r2SCAN, for the best-conducting or the mean polarisation run on C10H2F3 (Amm2) finished: energy of the lowest plasmon for the best-conducting or the mean polarisation = 2.20 eV